Simulation summary

Compound  Space group  Case  Method  Remark  Result
BAs  F-43m, #216  1/2[1-10](111) slip, slip between the widely spaced atomic planes (shuffle)  HSE06 on r2SCAN geometries  not checked against measurements  γus (normal and lateral relaxation) 3174 mJ/m²
Co-Al compound CoAl  Pm-3m, #221  1/2[1-11](110) slip, biaxially stretched by 2% in the plane  r2SCAN  not checked against measurements  γus (normal relaxation only) 1620 mJ/m²; fractional slip displacement at the energy maximum, relaxed only along the plane normal 0.64; ideal shear strength (atoms relaxed only normal to the slip plane) 18.00 GPa; generalized stacking fault energy (GSFE) at the end of the slip path, relaxed only normal to the fault plane 1498 mJ/m²
AlAs (aluminum arsenide)  F-43m, #216  1/2[1-10](111) slip, glide set  PBEsol on r2SCAN geometries  not checked against measurements  γus (normal relaxation only) 3644 mJ/m²
HfSi2 (hafnium silicide)  Cmcm, #63  slip on (001) with slip vector [100], cut between planes with d = 1.82 Å, axes chosen so that b > a > c  RPBE on r2SCAN geometries  not checked against measurements  γus (normal relaxation only) 1653 mJ/m²